DFT results

- hydroxylated α-quartz SiO2(0001) with 9.7 geminal silanols per nm², etch step (*O)SiF3 + HF(g) + iPrOH(g) → *OH + CH3(CH(CH3)(OH))(g) + SiF4(g) (HF breaking the last Si-O back bond, with iPrOH as the proton's relay; once the site has reacted with 1 HF), simulation cell with a 1.44 nm² cross-section parallel to the surface: r2SCAN+rVV10 length of the new O-H bond in the product 0.98 Å
- aqueous reaction H11N7Si4 (SMILES N[Si]12N[SiH]3N[SiH](N[SiH](N3)N1)N2) + H3PO4 → H14N7O4PSi4 (SMILES N[SiH]1N[SiH]2N[SiH](N1)N[Si](N)(OP(=O)(O)O)N2), in pure water, 1 M undissociated molecules, continuum solvation only: LC-ωPBE-D3(BJ)/SMD//B3LYP-D4 (remark: checked against only a few measurements) Gibbs energy of reaction at 25 °C -139.6 kJ/mol
- clean Ru(0001) surface, reaction Ru(tmm)(CO)3 → C7H5O3Ru* + H* (by C-H scission; Ru(tmm)(CO)3 = tricarbonyl(trimethylenemethane)ruthenium) at a full inhibitor layer of pivalic acid (bound by tBuCOOH → C5H9O2* + ½ H2; 3.8 per nm²), cell footprint 1.57 nm²: rev-vdW-DF2//r2SCAN+rVV10 (remark: not checked against measurements; the inhibitors move aside, over an unknown barrier; the top may be a constrained point on the way into the layer) transition-state energy (relative to the separated reactants) 1.40 eV, shift of the transition-state energy by the inhibitor (inhibited less uninhibited surface, each at its best site) 4.43 eV
- a-InZnO (In:Zn = 5:1), H atom (of a hydroxyl; nearest O at 1.012 and 1.64 Å; its O has In at 2.14 Å (which has 5 O), Zn at 2.46 Å (5 O), In at 2.48 Å (6 O), In at 2.52 Å (6 O)) at interstitial H (charge -1; as a hydroxyl; nearest metals In at 2.6 Å, In at 2.7 Å, In at 2.8 Å, In at 2.9 Å and In at 2.9 Å): r2SCAN (remark: such values missed their lab check, which had only other elements; a learned potential made the glass; it may ionize in a larger cell; metals trap two of the electrons, and in HSE06 such forms are almost never as stable as charge +1; includes a lasting rearrangement of the glass) quadrupole coupling C_Q of ²H 0.168 MHz, field-gradient asymmetry η 0.07